DFT results

The reaction Si-O + HF → Si-F + H-O of one molecule with one Si-O bond in borophosphosilicate glass with three B and two P to 14 Si (modelled as Si28B6P4O75) (mean over 3 typical bonds) was studied in r²SCAN+rVV10 (remark: barely checked against measurements; the glass is a bond-switching model; probably about 0.2 eV too low, to judge by coupled cluster on molecules), where its relative TS energy ΔETS (w.r.t. the gas-phase reactant and guest-free glass) equals 0.91 eV and its ΔE‡ relative to the molecule's lowest minimum beside the bond equals 1.27 eV.
An Al atom (in CH3AlCl; bonded to C and Cl, and to Ni and Si of the surface) of reacted AlMe2Cl (split into CH3AlCl (on Ni and Si) and CH3 (on Si)) on clean (010)-oriented NiSi surface (Pnma convention, b shorter than a and c) (adsorbed at an areal density of 0.89/nm²) was studied in r²SCAN ΔSCF on r²SCAN+rVV10 geometries (remark: its lab check passed, but had no case like this; the thin slab distorts; the surface is metastable, as it has a lower form; its calibration, in a metal, may not carry over; other products may be lower), where its aluminum 2p3/2 electron binding energy below the Fermi level after calibration against a single experimental peak equals 72.84 eV.
The reaction Si-O + NH3 → Si-NH2 + H-O of one molecule with one Si-O bond in P-doped amorphous SiO2 (PSG) with eight Si atoms for every P atom (simulation cell Si32P4O74) (single typical site: bond length 1.6 Å, Si under attack with 4 O neighbors, departing O with 2 Si neighbors and a bond angle of 161°) was studied in r²SCAN+rVV10 (remark: this method missed its lab check on reaction energies; the glass is a bond-switching model; other bonds change too; the attacked bond doesn't fully break), where its ΔGr (T = 25 °C, pi = 1 bar for every gas) equals 1.33 eV, its ΔGr (T = 400 °C, pi = 1 bar for every gas) equals 1.98 eV and its ΔGr (T = 900 °C, pi = 1 bar for every gas) equals 2.81 eV.
Al(N(CH3)2)F2* decomposition to Al(N(CH3)2)F* + F* over the Al/Ni-terminated (110) surface of NiAl was studied in RPBE//rev-vdW-DF2 (remark: this method puts whole depositions too far uphill), where its reaction energy for separately adsorbed reactants and products equals 0.63 eV.
a vacant O site near the interface of orthorhombic-phase Hf0.5Zr0.5O2(100) on amorphous SiO2 (5.0 Å into the amorphous SiO2 from interface 1, total charge 0, reaction: Si-Si + a free H atom → Si• + H-Si, or a bridge of H) was studied in RPBE (remark: one path at one site in one model; may include a change elsewhere in the stack; the start is hardly a minimum; not checked against measurements), where its ETS − EIS equals 0.02 eV and its reaction energy ΔEr (EFS − EIS) equals -1.49 eV.
The reaction O-H* + Ru(tmm)(CO)3 → O-Ru(CO)3(tmm·H)* (Ru(tmm)(CO)3 = tricarbonyl(trimethylenemethane)ruthenium) at a full inhibitor layer of trimethoxy(propyl)silane (bound by Si(nPr)(OMe)3 + H* → SiC5H13O2* + CH4O; 2.8 per nm²) on amorphous SiO2 surface with an OH density of 4.1 nm⁻² (lateral cell area 1.45 nm², under 10 Pa of gas) was studied in transition-state theory on optB88-vdW//r²SCAN+rVV10 (remark: not checked against measurements; an upper limit; from a constrained structure, not a true saddle; one patch of a glass that a learned potential made; the slab has a lower form; the true top may be higher; with estimated vibrations), where its log10 of the first-order rate constant for reaction of the adsorbed species, in s⁻¹, at 250 °C equals -8.5.
Within RPBE//rev-vdW-DF2, CH3CO(ads) → CH3C(ads) + O(ads) on the Mo(111) surface (remark: not checked against measurements) is found to have a reaction energy for separately adsorbed reactants and products of -0.96 eV.
Within r²SCAN with semicore states, a Zn atom (bonded to 4 O at 1.95 to 2.05 Å) (the higher in coupling of 2 such) in a-InZnO (In:Zn = 2:1) (melt-quench model no. 1, without defects) (remark: such values missed their lab check; a learned potential made the glass) is found to have a C_Q (e²qQ/h) of ⁶⁷Zn of 20.2 MHz.